First-principles data

When anti-Ruddlesden-Popper Ca4Sb2O (I4/mmm) (-1% biaxial strain in the (001) plane) is calculated with GGA-PBEsol, the lowest zone-centre optic mode frequency (negative when imaginary) is 50.45 1/cm.
When AuAgSb (P4/nmm) is calculated with MACE-MPA-0 (machine-learned potential), the mean atomic volume is 22 Å3/atom.
We ran PET-MAD-S 1.6 (machine-learned potential) on GaAlSb2 (P-4m2) and found that its VRH shear modulus G is 26.90 GPa, its Young's modulus (Voigt–Reuss–Hill average) is 68.43 GPa, its single-crystal elastic constant C11 is 91.43 GPa, its single-crystal elastic constant C12 is 20.31 GPa, its single-crystal elastic constant C13 is 38.02 GPa and its single-crystal elastic constant C33 is 73.98 GPa.
When Rb6BiAs (P4/mmm) (at 1.5 GPa) is calculated with PBE+D3(BJ) (remark: doubtful), the hole conductivity effective mass (directional harmonic mean) is 0.882 m_e.
We ran MACE-MPA-0 (machine-learned potential) on Cu2InGaO4 (P2/m) and found that its lowest zone-centre optic mode frequency (negative when imaginary) is 78.85 1/cm.
We ran GGA-PBEsol on ScAlO3 (scandium aluminate) (R3c) (+3% equibiaxial strain in (0001), other strain components zero) and found that its mean nearest-neighbour (NN) spacing is 1.956 Å, its minimum distance from Al to its nearest neighbors is 1.919 Å and its longest Al–neighbour distance in the first coordination sphere is 2.014 Å.
We ran PBE+U on Cs2KNiF5 (P4/mbm) and found that its enthalpy of formation is -2.6 eV atom⁻¹.
We ran GGA-PBEsol on α-germanium(IV) nitride and found that its enthalpy of formation is -0.2 eV atom⁻¹. Measurements on Ge3N4 (phase not stated) find a formation enthalpy of -63 kJ/mol.
When Cu2Co2AsSb (P4mm) (under uniaxial strain of +1.5% in the [110] direction) is calculated with GGA-PBE, the lattice constant a is 3.888 Å, the c-axis lattice parameter is 5.821 Å, the crystal density is 8.334 g/cm³, the mean nearest-neighbour (NN) spacing is 2.478 Å, the minimum distance from Cu to its nearest neighbors is 2.529 Å and the longest Cu–neighbour distance in the first coordination sphere is 2.781 Å.
When W3MoSe5Te3 (P3m1) (+1.5% shear deformation between [11-20] and [0001]) is calculated with rev-vdW-DF2, the mean nearest-neighbour (NN) spacing is 2.610 Å, the minimum distance from W to its nearest neighbors is 2.562 Å and the longest W–neighbour distance in the first coordination sphere is 2.717 Å.
We ran r²SCAN+D3(BJ) on TaW3S8 (Pmm2) (-3% isotropic strain within the (010) plane) and found that its density of states within about 0.4 eV of the Fermi energy is 0.255 states/eV per atom, its E(ε) − E(0) is 32.67 meV/atom and its mean biaxial stress (tension positive) is -10.01 GPa.
When hexagonal lanthanum(III) oxide is calculated with GGA-PBEsol, the lattice constant a is 3.906 Å, the c-axis lattice parameter is 6.040 Å, the crystal density is 6.779 g/cm³ and the mean nearest-neighbour (NN) spacing is 2.419 Å. Experimentally, it has a = 3.95, c = 6.15 Å (La2O3 type) and a density of 6500 kg/m³.
When Hf3CoNi2P3 (Amm2) is calculated with PET-OMat-S (machine-learned potential), the enthalpy of formation is -1.0 eV atom⁻¹.
We ran GGA-PBE on W3TlO9 (P6mm) (-2.4% biaxial strain in the (10-10) plane) and found that its c-axis lattice parameter is 3.754 Å, its crystal density is 8.341 g/cm³, its mean nearest-neighbour (NN) spacing is 1.992 Å, its minimum distance from Tl to its nearest neighbors is 3.104 Å, its longest Tl–neighbour distance in the first coordination sphere is 3.142 Å and its relative change in the (10-10) interplanar spacing is 0.895 %.
When In2GaAs2Sb (P-3m1) (-1.6% isotropic strain within the (0001) plane) is calculated with GGA-PBE, the relative change in the (0001) interplanar spacing is 1.933 %.
When a sheet of TaSnS2Se2 (-0.8% biaxial strain in its plane) is calculated with GGA-PBE, the density of states within about 0.2 eV of the Fermi energy is 0.425 states/eV per atom, the E(ε) − E(0) is 0.365 meV/atom and the avg. in-plane σ_2D (tension > 0) is -0.479 N/m.